Calculated properties

With HSE06, we obtain for a pair made of a native oxygen interstitial and a carbon substitutional on silicon (Oᵢ–C_Si) in α-quartz silica (#154) (charge -1, spin 1/2, about C1 symmetry, nucleus: Si with 4 O at 1.58 to 1.63 Å, 3.59 Å from the atom with the most spin) (remark: this charge is never the stable one; the isotropic part lacks core polarization) an isotropic ²⁹Si hyperfine parameter A_iso of 1.17 MHz and a b(²⁹Si) (A∥ = a + 2b) of 0.31 MHz.